DFT results

Task: estimate the PET-OMat-S (machine-learned potential) result for the (110) surface of Hf2ZrCN2 [I4mm] (9.1 Å film).
Answer: surface energy σ 1.27 J/m^2